Calculated properties

Within DFT (r2SCAN), orthorhombic MnAg2SbS4 in Pmn21 is found to have a per-atom electron population of the occupied Ag(4d) states of 9.8, a band center ε_4d − EF of occupied Ag states of -3.39 eV, a per-atom electron population of the occupied Mn(3d) states of 5.3, a band center ε_3d − EF of occupied Mn states of -2.89 eV, a per-atom electron population of the occupied Sb(5s) states of 1.7 and a band center ε_5s − EF of occupied Sb states of -9.47 eV. Within r2SCAN+rVV10, trigonal Au2KCs3H6 in P-3m1 is found to have a per-atom electron population of the occupied H(1s) states of 1.5 and a band center ε_1s − E_VBM of occupied H states of -2.84 eV. Within DFT (r2SCAN), orthorhombic Al4Ni3Mn in Pmmm is found to have an enthalpy of formation of -0.54 eV atom⁻¹. AcNiRhO6 in P312 was studied in r2SCAN+U, where its enthalpy of formation equals -1.66 eV atom⁻¹. Within r2SCAN+rVV10, trigonal Zn2KRbSb2 in P-3m1 is found to have a G-modulus of 21.6 GPa, a Young's modulus (Y) of 52.2 GPa, a negative ratio of transverse to axial strain of 0.21, a crystallographic density Dx of 4.36 g cm⁻³, a bulk modulus −V(∂P/∂V) of 26.1 GPa and an AU of 1.3. Within DFT (r2SCAN), orthorhombic FeWSi in Pnma is found to have a DOS at EF of 0.68 per eV per atom. Within r2SCAN+rVV10, hexagonal IrBa in P63/mmc is found to have a 400–700 nm absorption cross section per volume of a sphere in water in the small-particle limit of 15 μm²/μm³ and a 700–1350 nm absorption cross section per volume of a sphere in water in the small-particle limit of 6.2 μm²/μm³. Within r2SCAN+rVV10, C15H19NO4 in P-1 is found to have an energy separation ΔE to the next valence band of 0.25 eV. Within r2SCAN+U, triclinic Ti2CrO5 in P-1 is found to have an avg. Bader vol. (Cr) of 7.7 Å^3, an avg. Bader vol. (Ti) of 7.6 Å^3 and an avg. Bader vol. (O) of 12.3 Å^3. orthorhombic Nd3Si2O8Cl in Pnma was studied in DFT (r2SCAN), where its bulk modulus B0 equals 119 GPa. Within DFT (r2SCAN), tetragonal Mg6CaSi2 in P4/mmm is found to have a calculated VBM–CBM gap of 0.00 eV. Within r2SCAN+U, Fe3(P2O7)2 in P21/c is found to have an enthalpy of formation of -2.23 eV atom⁻¹.